Simulation summary

At the PBEsol, quasi-harmonic to first order level, GaPrSb2 (space group No. 20) shows an average αL (PBEsol, 300–1000 K) of 12.6 ppm/°C, a mean linear thermal expansivity at 300 K calculated with the PBEsol functional of 12.3 ppm/°C, a Grüneisen γ (PBEsol, 300 K) of 1.54 and an isochoric thermal pressure coefficient at 300 K calculated with the PBEsol functional of 2.38 MPa/K.